{"formula": "ScAsO4", "sg": "I-4", "xc": "DFT (PBEsol)", "density [g/cm³]": 2.243, "mean distance to the nearest neighbour [Å]": 1.740, "lattice constant a [Å]": 5.726, "lattice constant c [Å]": 8.302}
{"formula": "TaReS2Se2", "sg": "P-6m2", "xc": "PBE+D3(BJ)", "density [g/cm³]": 8.740, "mean distance to the nearest neighbour [Å]": 2.491, "lattice constant a [Å]": 3.297, "lattice constant c [Å]": 11.89, "mean distance from the Re site to its 6 nearest neighbours [Å]": 2.517}
{"formula": "ordered Si0.5Sn0.5", "sg": "P6_3mc", "xc": "r2SCAN meta-GGA", "density [g/cm³]": 4.487, "mean distance to the nearest neighbour [Å]": 2.600, "lattice constant a [Å]": 4.237, "lattice constant c [Å]": 6.990, "mean distance from the Sn site to its 4 nearest neighbours [Å]": 2.603}
{"formula": "HfTiVN3", "sg": "P3m1", "xc": "DFT (PBE)", "remark": "doubtful", "density [g/cm³]": 8.740, "mean distance to the nearest neighbour [Å]": 2.144, "lattice constant a [Å]": 3.080, "lattice constant c [Å]": 7.384, "mean distance from the V site to its 6 nearest neighbours [Å]": 2.126}
{"formula": "Li2V4O11", "sg": "C2/m", "xc": "DFT (PBE)", "density [g/cm³]": 3.291, "mean distance to the nearest neighbour [Å]": 1.738, "lattice constant a [Å]": 15.15, "lattice constant b [Å]": 3.486, "lattice constant c [Å]": 9.158, "β of the conventional cell [°]": 124.8}
{"formula": "GeBi2Se2Te2", "sg": "Imm2", "xc": "DFT (PBEsol)", "density [g/cm³]": 7.127, "mean distance to the nearest neighbour [Å]": 2.778, "lattice constant a [Å]": 5.911, "lattice constant b [Å]": 5.988, "lattice constant c [Å]": 11.90, "mean distance from the Bi site to its first shell of neighbours [Å]": 2.969}
{"formula": "CrAl5", "sg": "R-3c", "xc": "DFT (PBE)", "density [g/cm³]": 3.500, "mean distance to the nearest neighbour [Å]": 2.682, "lattice constant a [Å]": 4.873, "lattice constant c [Å]": 25.87, "mean distance from the Cr site to its 12 nearest neighbours [Å]": 2.745}
{"formula": "NbC (niobium carbide)", "sg": "P6_3/mmc", "experiment": "NbC (face-centred cubic, Fm-3m): density = 7.82 g/cm³", "xc": "DFT (PBEsol)", "density [g/cm³]": 7.936, "mean distance to the nearest neighbour [Å]": 2.224, "lattice constant a [Å]": 3.094, "lattice constant c [Å]": 5.296, "shortest distance from Nb to another atom [Å]": 2.224}
{"formula": "Cu2Zn3O5", "sg": "R3m", "xc": "DFT (PBE)", "density [g/cm³]": 5.535, "mean distance to the nearest neighbour [Å]": 1.982, "lattice constant a [Å]": 3.252, "lattice constant c [Å]": 39.62, "mean distance from the Cu site to its 4 nearest neighbours [Å]": 1.977}
{"formula": "Pt5B4", "sg": "P6_3/mmc", "xc": "DFT (PBEsol)", "density [g/cm³]": 16.34, "mean distance to the nearest neighbour [Å]": 2.128, "lattice constant a [Å]": 3.615, "lattice constant c [Å]": 18.29, "mean distance from the Pt site to its first shell of neighbours [Å]": 2.288}
{"formula": "TaTiSi4", "sg": "Amm2", "xc": "DFT (PBEsol)", "density [g/cm³]": 6.623, "mean distance to the nearest neighbour [Å]": 2.503, "lattice constant a [Å]": 3.576, "lattice constant b [Å]": 3.529, "lattice constant c [Å]": 13.56, "mean distance from the Ta site to its 10 nearest neighbours [Å]": 2.697}
{"formula": "wurtzite gallium arsenide", "sg": "P6_3mc", "experiment": "GaAs (sphalerite, F-43m): density = 5318 kg/m³", "xc": "DFT (PBEsol)", "remark": "doubtful", "density [g/cm³]": 5.218}